Formula	Space group	Case	Functional	Remark	E_surf [J/m2]
Cu2SiSe3	Cc	(021) surface	r2SCAN+D4	may be polar	0.56
DyRh₂Si₂	No. 129	(103) face	r2SCAN	-	1.70
LaNi₂In₂	No. 129	(001) face, NSP calculation	r2SCAN	-	1.22
Ni7PtSi8	P-1	(110) surface, no spin	r2SCAN	-	1.86
Hf6C	R-3	(0001) surface	r2SCAN	-	2.04
Mg₆GeO₈	No. 225	(100) face	r2SCAN	-	1.06
Na2Ti2O5	C2/m	(001) surface	r2SCAN	-	0.44
Sc₂Ni₄Ga₃	No. 64	(111) face, NSP calculation	r2SCAN	-	1.63
GaMoO3	C2/c	(110) surface	r2SCAN+U	-	1.31
Ca₄OF₆	No. 137	(201) face	r2SCAN	-	0.59
Pd₆Ag₂S	No. 225	(211) face	r2SCAN	-	1.37
Cu₂SiTe₃	No. 9	(010) face	r2SCAN	-	0.39
Ba2GeTe2S2	P21/m	(10-1) surface	r2SCAN+rVV10	-	0.33
zircon-type samarium vanadate	-	(310) face	r2SCAN	-	0.78
Tb₂RhAl₃	No. 166	(123̄2) face	r2SCAN	-	1.49
LaB₂C₂	No. 127	(101) face	r2SCAN	-	1.70
lanthanum aluminum germanide (LaAlGe)	No. 109	(110) face	r2SCAN	-	1.01
YInSn₂	No. 65	(131) face	r2SCAN	-	0.71
NaErP₂S₆	No. 2	(011) face	r2SCAN	-	0.14
BaMnSe₂	No. 62	(101) face	r2SCAN+rVV10	-	0.55
B2 RhBe	-	(100) face	r2SCAN	-	2.43
1T-chromium diselenide	-	(0001) face	r2SCAN+rVV10	-	0.27
strontium selenate (SrSeO₄)	No. 14	(001) face	r2SCAN	-	0.42
Tl₂CdGeS₄	No. 121	(100) face	r2SCAN	-	0.21